Calculations on the transition state of the gas-phase ligand exchange Ni(acac)2 + SiH3N(CH3)2 → Ni(N(CH3)2)(acac) + SiH3OC(CH3)(CHC(CH3)(O)) (triplet path, step 1 of 2; acac: acetylacetonate) with ωB97X-D3(BJ) yield a Ni–O separation for the bond that undergoes scission in the reaction of 2.01 Å, a Mayer bond order of the reaction's scissile Ni–O bond of 0.44, a Si–N separation for the bond that undergoes scission in the reaction of 1.99 Å, a Mayer bond order of the reaction's scissile Si–N bond of 0.65, a d(Ni–N) for the bond formed by the reaction of 1.99 Å and a Ni–N Mayer BO (bond made in the reaction) of 0.55.